Simulation summary

DD-PBE0 on HSE06 geometries run on diamond cubic Si, carbon interstitial neighboring a zinc substitutional, charge -1, spin 1/2, about C2v symmetry, nucleus: Si with 4 Si at 2.33 to 2.36 Å, 3.19 Å from the atom with the most spin, mean of 4 alike (remark: a lower, rearranged state exists; the isotropic part lacks core polarization) finished: ²⁹Si isotropic hyperfine coupling constant = -35.0 MHz, b(²⁹Si) (A∥ = a + 2b) = -3.08 MHz